Calculated properties

1. cubic KSrAs in #216, using the KSrP cell parameters: RS-DDH calculated VBM–CBM gap 2.07 eV
2. InGaP2 in Cmmm, at 6 GPa: r2SCAN+D3(BJ) low-frequency dielectric constant 10.6